transition-state theory on rev-vdW-DF2//r²SCAN+rVV10 gives the reaction [C7H5O2]* + Ru(tmm)(CO)3 → [C7H5O2]Ru(tmm)(CO)2* + CO (Ru(tmm)(CO)3 = tricarbonyl(trimethylenemethane)ruthenium) at a full inhibitor layer of benzoic acid (bound by PhCOOH + OH* → C7H5O2* + H2O; 0.7 per nm²) on amorphous SiO2 with a methylated surface, used as a model of SiOCH, having 2.8 Si-CH3 and 1.4 OH per square nanometer (lateral cell area 1.45 nm², under 10 Pa of gas) (remark: not checked against measurements; an unconfirmed saddle; one patch of a glass that a learned potential made; the slab may have a lower form; with estimated vibrations) a log10 of the rate constant of the reaction from the adsorbed state in s⁻¹ (250 °C) of -5.1.
r2SCAN predicts that tetragonal (P42/nmc) HfO2 co-doped with 6.25 at.% Y and 6.25 at.% Ta (cation basis) (σ = 0, single SQS configuration, Hf28Y2Ta2O64) (remark: the same calculation in r2SCAN+rVV10 missed its lab check; the tetragonal cell is distorted, and is tetragonal only on average) has an energy relative to the polar Pca21 phase of 55.8 meV per formula unit.
r²SCAN ΔSCF on r²SCAN+rVV10 geometries predicts that a C atom (in C11H21O2; bonded to 2 C and O) of reacted 2,2,6,6-tetramethyl-3,5-heptanedione (enol) (turned into C11H21O2 (with H from the slab, on Si)) on Si(100)-(2×1):H with H–Si–Si–H dimers (adsorbate coverage of 0.42 per nm²) (remark: its lab check passed, but had no case like this; other products may be lower) has a core-level C 1s binding energy (from the vacuum level of the adsorbate-free surface, calibrated to one measured line) of 290.47 eV.
r²SCAN on HSE06 geometries gives a complex of a carbon vacancy and carbon-site phosphorus in 4H-SiC (space group P63mc) (4H polytype, charge 0, spin 1/2, on the hexagonal site of C and the quasi-cubic site of C, about Cs symmetry, nucleus: C with 4 Si at 1.88 to 1.92 Å, 1.92 Å from the atom with the most spin, mean of 2 alike) (remark: this charge is never the stable one; in a test radical the isotropic part was over 25% off the all-electron value) an isotropic ¹³C hyperfine coupling a of 41.7 MHz and an axial ¹³C hyperfine coupling b (A∥ = a + 2b) of 7.53 MHz.
r²SCAN+rVV10 on r²SCAN geometries predicts that an interstitial Ru impurity in carbon-doped silicon oxide (SiCOH) with 2 CH3 per 3 Si (Fermi level at the middle of the band gap) (remark: not checked against measurements; the glass is a bond-switching model) has a most stable charge state of 0.00 e.
r2SCAN gives Al on Ga's site in β-Ga2O3 (space group C2/m) (charge 0, on the Ga site with 6 O at 1.94 to 2.07 Å) a Bader charge of O (mean over 4 atoms 1.9 Å from the defect's centre) of -1.40 e, a Bader charge of O (mean over 2 atoms 2.0 Å from the defect's centre) of -1.38 e, a Bader charge of Ga (mean over 2 atoms 3.0 Å from the defect's centre) of 1.99 e, a Bader charge of Ga (mean over 2 atoms 3.1 Å from the defect's centre) of 2.00 e, a Bader charge of Ga (mean over 5 atoms 3.3 Å from the defect's centre) of 1.91 e and a Bader charge of O (one atom 3.4 Å from the defect's centre) of -1.30 e.
HSE06 gives an O atom (bonded to 3 Al at 1.75 to 1.97 Å; 5.6 Å into the amorphous Al2O3 from the interface) in a stack of amorphous Al2O3 on amorphous InGa3Zn2O8 (remark: one small model of the interface) an intrinsic-atomic-orbital (IAO) charge of O (ground state) of -0.89 e.
r2SCAN predicts that interstitial bromine diffusion in hexagonal Ru (space group P63/mmc) (highest-energy transition state of 3D migration, Br neighboring 5 Ru, host Ru off-site) has a Bader charge of Br of -0.23 e and a Bader volume of Br of 13.0 Å³.
HSE06 predicts that an Si2=N• dangling bond near the Si3N4/polar Al0.25Ga0.75N interfaces (1.8 Å into the amorphous Si3N4 from interface 2, the N face, (000-1), of Al0.25Ga0.75N against Si3N4, total charge 0, reaction: among the atoms of N• + H2, a step that breaks N-H and N-H and forms N-Si, N-H and Si-H) (remark: one path at one site in one model; a more direct path may be much lower; the dangling bond's spin starts on another atom; more than one step, with one saddle converged; the products have a lower arrangement; not checked against measurements) has a reverse barrier of 0.25 eV.
LC-ωPBE-D3(BJ)/SMD//B3LYP-D4 with no outer waters predicts that the ligand substitution reaction [In(H2O)6]³⁺ + N2H4 → [In(N2H5)(OH)(H2O)4]³⁺ + H2O in water (ligand, in any protonation state: hydrazine) (remark: the same calculation in ωB97M-V/SMD missed its lab check; the method's mean absolute error on like measurements is 8.8 log units) has a log10 of the binding constant at 25 °C of 6.1.
ωB97M-V//r²SCAN+rVV10 predicts that Mo(CO)6 adsorbed on a full inhibitor layer of benzenethiol (bound by PhSH + OH* → C6H5S* + H2O; 2.7 per nm²) on amorphous Al2O3 with 7.2×10¹⁴ OH/cm² (surface cell area 1.11 nm²) (remark: not checked against measurements; one patch of a glass that a learned potential made; the slab has a lower form) has a molecular adsorption energy (negative if bound) of -0.91 eV.
r2SCAN predicts that an O atom (bonded to 4 Zn; 2.98 Å from the defect) at interstitial H (charge -1; as H on metal; nearest metals Zn at 1.7 Å, Zn at 1.9 Å, Zn at 2.3 Å, Zn at 2.6 Å and Zn at 3.1 Å) in amorphous In-Zn-O with In:Zn = 1:5 (remark: such values missed their lab check; a learned potential made the glass; usually not the lowest form at this charge) has a quadrupole coupling C_Q of ¹⁷O of 2.60 MHz and a field-gradient asymmetry η of 0.65.
harmonic transition-state theory on rev-vdW-DF2 predicts that splitting of chemisorbed NH2 into adsorbed NH and a hydrogen adatom on Si-terminated NiSi2(111) (remark: this method missed its lab check on barriers) has a log10 of the forward rate constant in s⁻¹ (200 °C) of -3.6, a log10 of the forward rate constant in s⁻¹ (300 °C) of -0.9, a log10 of the forward rate constant in s⁻¹ (400 °C) of 1.0 and a log10 of the backward rate constant in s⁻¹ (300 °C, per site at unit coverages) of 7.1.
HSE06 ΔSCF on r²SCAN+rVV10 geometries predicts that a surface Hf atom (bonded to 6 O, and to N of the adsorbate; 1.0 Å below the adsorbate-free surface's top heavy atom) beside reacted Hf(NMe2)4 (turned into C8H25HfN4 (with H from the slab, on Hf and O)) on monoclinic HfO2(001) hydroxylated to 7.6 bridged OH groups/nm² (adsorbate coverage of 0.95 per nm²) (remark: its lab check passed, but had no case like this; other products may be lower; less sure for a transition metal in a compound) has a core-level Hf 4f7/2 binding-energy shift (relative to the substrate's own line) of 0.08 eV.
r²SCAN+rVV10 predicts that monoclinic ZrO2 (P21/c) alloyed with La and Ta at 6.25% and 6.25% of the metal sites, respectively (in-plane lattice fixed to the polar phase's (001) plane at +2% biaxial strain, most stable orientation of this phase, one Zr28La2Ta2O64 special quasirandom structure) has a density of 6.100 g/cm³ and an effective polar phonon frequency of 325 cm-1.
HSE06 (partly with r²SCAN force constants) + T-matrix and Boltzmann transport predicts that Ti on Si's site in β-Si3N4 (space group P63/m) (neutral, 1e20 defects/cm³, averaged over directions) (remark: the same calculation in r2SCAN missed its lab check; this method makes the pure crystal's conductivity far too high) has a lattice thermal conductivity at 200 K of 159 W/(m K), a lattice thermal conductivity at 400 K of 83.2 W/(m K) and a lattice thermal conductivity at 600 K of 57.5 W/(m K).
RPBE on r²SCAN geometries gives W-site Hf at a (110) planar stacking fault (SF) in tetragonal WSi2 (space group I4/mmm) (1/4[1-11] translation across the fault plane) (remark: not checked against measurements) a segregation energy (on the site nearest the fault plane, negative if bound) of -0.226 eV.
r²SCAN+rVV10 predicts that a shorted capacitor of tetragonal (P42/nmc) Hf0.5Zr0.5O2 (100) between Ti-ended TiN(111) electrodes (8 cation planes thick, ordered alloy, clamped to the polar phase's lattice, pseudocubic indices, fourfold axis in the plane along the polar phase's long axis, rock-salt TiN strained to fit the film, abrupt single-domain model, planes counted from an interface, mean of both sides) (remark: not checked against measurements) has a mean cation Bader charge in cation plane 1 of 2.03 e, a mean cation Bader charge in cation plane 2 of 2.66 e, a mean cation Bader charge in cation plane 3 of 2.67 e and a mean cation Bader charge in cation plane 4 of 2.67 e.
r²SCAN+rVV10//rev-vdW-DF2 predicts that the reaction of adsorbed SiCH3 with adsorbed H to give adsorbed CH4 and adsorbed Si on the Si-terminated (110) surface of Mo3Si (remark: not checked against measurements) has a reaction energy (each species adsorbed separately) of -0.01 eV.
r²SCAN+rVV10 gives the reaction AlMe2(OiPr) → AlC4H10O* + CH3* (AlMe2(OiPr) = isopropoxodimethylaluminium) at a full inhibitor layer of butanethiol (bound by BuSH → C4H9* + S* + ½ H2; 2.7 per nm²) on bare W(110) (1.48 nm² cell) (remark: the inhibitors move aside, over an unknown barrier) a reacting Al-C distance at the transition state of 2.71 Å, a reacting Al-W distance at the transition state of 2.95 Å and a reacting C-W distance at the transition state of 2.29 Å.
B2GP-PLYP-D3(BJ)//ωB97X-D3(BJ) predicts that the gas-phase dissociative electron attachment e⁻ + SiCl(NHMe) → Si(NHMe)⁻ + Cl (remark: not checked against measurements; a ground state's spin is unsure) has a thermochemical threshold energy at 0 K of 4.48 eV.
a collision-limit estimate on CCSD(T)//PBE0-D3(BJ) gives the gas-phase reaction CoCp(cod) → Co(cod) + Cp (cod: 1,5-cyclooctadiene) (remark: not checked against measurements; the program warned about an electronic state) a log10 of an upper bound on the high-pressure rate constant in s⁻¹ (200 °C) of -32.8, a log10 of an upper bound on the high-pressure rate constant in s⁻¹ (300 °C) of -23.4 and a log10 of an upper bound on the high-pressure rate constant in s⁻¹ (400 °C) of -16.9.
B2GP-PLYP-D3(BJ)//ωB97X-D3(BJ) gives the electron-induced heterolytic cleavage HfF3(OH) → HfF2(OH)⁺ + F⁻ in the gas phase (remark: not checked against measurements) a thermochemical threshold energy at 0 K of 11.03 eV.
r²SCAN on r²SCAN+rVV10 geometries gives an isolated slab with 8 metal-atom layers built from bulk ferroelectric Pca21 Hf0.5Zr0.5O2 in the (010) orientation (polar axis along c, alternating Hf and Zr planes, clean surfaces) (remark: not checked against measurements) a surface energy (mean of both faces) of 1.96 J/m², an energy relative to the bulk monoclinic (P21/c) phase of 461.2 meV per cation, an energy of the crystal that it was cut from relative to the bulk monoclinic (P21/c) phase of 54.6 meV per cation and a magnitude of the difference between its faces' vacuum levels of 0.00 eV.
HSE06 gives boron-site iron in cubic BAs (neutral charge state with 1 unpaired electron) (remark: rough, as its spin state depends on the k-points) a distance from Fe to As (the 4 nearest As) of 2.23 Å and a stretching force constant between Fe and As (the 4 nearest As) of 12.0 eV/Å².
ωB97M-V/SMD//B3LYP-D4 predicts that the aqueous oxidation of the Si-Ge bond of SiH(GeH3)F-GeH3 (a cluster model of SiGe) by peracetic acid (3 further explicit waters, etchant at 1 mol/L, multistep oxidation) (remark: this method missed its lab check; in ωB97M-V/SMD it lies below a neighboring minimum, so is no barrier from that side) has a Gibbs energy of the first transition state relative to the separated reactants (Si-O forms and H transfer, 25 °C) of 38.8 kJ/mol.
scalar-relativistic ωB97M-V gives the isolated neutral Ar–Ti diatomic system (lowest-lying state found, unrestricted orbitals) (remark: unlike r2SCAN's) a net number of unpaired spins (2.8 Å apart) of 2 and a net number of unpaired spins (3 Å apart) of 2.
rev-vdW-DF2 predicts that the reaction CH3CH2OH* → CH2CH2OH* + H* on Ir(111) (remark: this method missed its lab check) has an activation barrier from the adsorbed reactant of 0.63 eV and an energy of the transition state relative to the gas-phase reactant of -0.16 eV.
rev-vdW-DF2 predicts that the decomposition of surface-bound SiF2CH3 to surface-bound CH3 and SiF2 on silicon-terminated CoSi2(111) (remark: this method missed its lab check) has an activation barrier from the adsorbed reactant of 0.75 eV.
r2SCAN predicts that C on the Si site at the (101) twin boundary in MnP-type NiSi (boundary loaded with 0.99 solute atoms per nm²) (remark: a lower structure may exist) has a shortest C-Ni distance of 1.99 Å, a shortest C-Si distance of 2.02 Å, a Bader charge of the C solute of -1.53 e and an expansion normal to the boundary, relative to the clean one of 0.00 Å.
HSE06 on r²SCAN geometries gives an O atom (bonded to 2 In and 1 Ga; 3.60 Å from the defect) at interstitial H (charge +1; as a hydroxyl; nearest metals Ga at 2.3 Å, Ga at 2.5 Å, In at 2.7 Å, In at 3.1 Å and In at 3.3 Å) in amorphous In-Ga oxide (In:Ga = 2:1) (remark: such values missed their lab check; a learned potential made the glass; includes a lasting rearrangement of the glass) a quadrupole coupling C_Q of ¹⁷O of 6.17 MHz.
B2GP-PLYP-D3(BJ)//ωB97X-D3(BJ) gives the gas-phase dipolar dissociation e⁻ + TiF4(PH3) → TiF4⁻ + PH3⁺ + e⁻ (remark: not checked against measurements) a thermochemical threshold energy at 0 K of 8.32 eV.